Calculations on GaGe₂As₃ (R3m) with r2SCAN+D4 yield a density of 5.33 g cm⁻³ and a DOS(EF) of 0.063 per eV per atom.

With r2SCAN+rVV10, we obtain for Cs2Mn2VS4 (Ibam) a density of 4.02 g cm⁻³, an energy relative to competing phases of 68 meV atom⁻¹ and a cohesive energy per atom of 4.14 eV atom⁻¹.

With r2SCAN meta-GGA, we obtain for PdMgLiSb (F4̄3m) a density of 6.27 g cm⁻³, an energy relative to competing phases of 91 meV atom⁻¹, a cohesive energy per atom of 3.09 eV atom⁻¹ and a DOS(EF) of 0.10 per eV per atom.

With r2SCAN meta-GGA, we obtain for Na2PbGe2O7 (C2/c) a density of 5.43 g cm⁻³ and a cohesive energy per atom of 4.39 eV atom⁻¹.

With r2SCAN meta-GGA, we obtain for NaTcO(PO4) (Pnma) a density of 4.08 g cm⁻³, an energy relative to competing phases of 44 meV atom⁻¹ and a cohesive energy per atom of 5.22 eV atom⁻¹.

Calculations on SnAu₃Na₂ (R3̄m) with r2SCAN meta-GGA yield a density of 9.79 g cm⁻³, an energy relative to competing phases of 34 meV atom⁻¹, a cohesive energy per atom of 2.97 eV atom⁻¹ and a DOS(EF) of 0.25 per eV per atom.

Calculations on NO₂ (R3̄m) with r2SCAN+D4 yield a density of 2.11 g cm⁻³. When NO2 (solid, Im-3) is measured, the density is 1.979 g/cm³ (78 K).

With r2SCAN+rVV10, we obtain for BeAgP (F4̄3m) a density of 5.67 g cm⁻³, an energy relative to competing phases of 367 meV atom⁻¹, a cohesive energy per atom of 3.40 eV atom⁻¹ and a DOS(EF) of 0.25 per eV per atom.

Calculations on Zr₂KF₉ (P3̄m1) with GGA-PBE yield a density of 2.46 g cm⁻³, an energy relative to competing phases of -12 meV atom⁻¹ and a cohesive energy per atom of 5.59 eV atom⁻¹.

With r2SCAN meta-GGA, we obtain for MnLa₂Ge₄ (Amm2) a density of 6.45 g cm⁻³, an energy relative to competing phases of 44 meV atom⁻¹, a cohesive energy per atom of 4.48 eV atom⁻¹ and a DOS(EF) of 0.37 per eV per atom.

With GGA-PBE, we obtain for KAuF4 (I4/mcm) a density of 4.64 g cm⁻³, an energy relative to competing phases of -117 meV atom⁻¹ and a cohesive energy per atom of 3.23 eV atom⁻¹. As measured, it has a density of 5.07 g/cm³ (KBrF4 type, powder, X-ray density).

Calculations on alpha-NaFeO2 (R-3m) with GGA-PBE yield a density of 4.24 g cm⁻³, an energy relative to competing phases of 148 meV atom⁻¹ and a cohesive energy per atom of 4.44 eV atom⁻¹. In the lab, NaFeO2 (phase not stated) shows a density of 4.05 g/cm³.

Calculations on VCrKF₆ (Pmmm) with r2SCAN+U yield a density of 3.34 g cm⁻³, an energy relative to competing phases of 14 meV atom⁻¹ and a DOS(EF) of 0.19 per eV per atom.

Calculations on LiRbSi₂O₅ (Pca2₁) with r2SCAN meta-GGA yield a density of 3.11 g cm⁻³, an energy relative to competing phases of -21 meV atom⁻¹ and a cohesive energy per atom of 5.68 eV atom⁻¹.

Calculations on V₂Fe₃O₈ (R3̄m) with r2SCAN meta-GGA yield a density of 4.64 g cm⁻³, an energy relative to competing phases of 72 meV atom⁻¹, a cohesive energy per atom of 5.58 eV atom⁻¹ and a DOS(EF) of 0.27 per eV per atom.

With GGA-PBE, we obtain for Ta4Pt5Si4 (I4/m) a density of 14.94 g cm⁻³, an energy relative to competing phases of 88 meV atom⁻¹, a cohesive energy per atom of 6.66 eV atom⁻¹ and a DOS(EF) of 0.58 per eV per atom.

Calculations on InPd₂Lu₂ (P4/mbm) with r2SCAN meta-GGA yield a density of 10.82 g cm⁻³, an energy relative to competing phases of -14 meV atom⁻¹, a cohesive energy per atom of 4.76 eV atom⁻¹ and a DOS(EF) of 0.45 per eV per atom.

Calculations on CuMnNdGe₂ (I4̄m2) with r2SCAN meta-GGA yield a density of 7.41 g cm⁻³, an energy relative to competing phases of 19 meV atom⁻¹ and a DOS(EF) of 0.40 per eV per atom.

Calculations on RhNaGe (I4̄2m) with r2SCAN meta-GGA yield a density of 5.87 g cm⁻³, a cohesive energy per atom of 3.90 eV atom⁻¹ and a DOS(EF) of 0.38 per eV per atom.

With GGA-PBE, we obtain for IrLiB (Fddd) a density of 9.26 g cm⁻³, a cohesive energy per atom of 5.38 eV atom⁻¹ and a DOS(EF) of 0.18 per eV per atom.

Calculations on Ti₂CuKS₄ (R3̄m) with r2SCAN meta-GGA yield a density of 3.76 g cm⁻³, an energy relative to competing phases of 116 meV atom⁻¹, a cohesive energy per atom of 4.56 eV atom⁻¹ and a DOS(EF) of 0.32 per eV per atom.

With r2SCAN meta-GGA, we obtain for Li3Ni2H10 (Fmmm) a density of 1.98 g cm⁻³, an energy relative to competing phases of 77 meV atom⁻¹, a cohesive energy per atom of 2.67 eV atom⁻¹ and a DOS(EF) of 0.04 per eV per atom.

Calculations on Al₂BaO₄ (Ima2) with r2SCAN meta-GGA yield a density of 4.16 g cm⁻³ and a cohesive energy per atom of 6.26 eV atom⁻¹. As measured, Al2BaO4 (P63) has a density of 3.99 g/cm³.

Calculations on BaMo2O4 (P21/m) with r2SCAN+U yield a density of 5.99 g cm⁻³.

Calculations on beta-Li₃N with r2SCAN+rVV10 yield a density of 1.73 g cm⁻³, an energy relative to competing phases of -246 meV atom⁻¹ and a cohesive energy per atom of 2.88 eV atom⁻¹. When Li3N (P6/mmm) is measured, the density is 1.3 g/cm³.

Calculations on cubic perovskite MgAgF₃ with r2SCAN meta-GGA yield a density of 5.25 g cm⁻³, an energy relative to competing phases of 15 meV atom⁻¹ and a cohesive energy per atom of 4.20 eV atom⁻¹.

With GGA-PBE, we obtain for cubic perovskite MnKF₃ (Pm3̄m) a density of 3.30 g cm⁻³, an energy relative to competing phases of -24 meV atom⁻¹ and a cohesive energy per atom of 4.21 eV atom⁻¹. Experimentally, MnKF3 (Pm-3m) has a density of 3.42 g/cm³ (perovskite).

With r2SCAN meta-GGA, we obtain for OsHfB (Pmma) a density of 16.08 g cm⁻³, an energy relative to competing phases of 24 meV atom⁻¹, a cohesive energy per atom of 7.66 eV atom⁻¹ and a DOS(EF) of 0.19 per eV per atom.

Calculations on BaRaSiS₄ (Pnma) with r2SCAN+rVV10 yield a density of 4.58 g cm⁻³, an energy relative to competing phases of 24 meV atom⁻¹ and a cohesive energy per atom of 4.88 eV atom⁻¹.

With r2SCAN meta-GGA, we obtain for Ir₂LaLiH₆ (Fm3̄m) a density of 9.06 g cm⁻³, a cohesive energy per atom of 3.83 eV atom⁻¹ and a DOS(EF) of 0.17 per eV per atom.

Calculations on IrKS₂ (R3̄m) with r2SCAN+rVV10 yield a density of 6.24 g cm⁻³, an energy relative to competing phases of -63 meV atom⁻¹ and a cohesive energy per atom of 4.55 eV atom⁻¹.

With r2SCAN+U, we obtain for V7O15 (Cm) a density of 3.29 g cm⁻³ and an energy relative to competing phases of 55 meV atom⁻¹.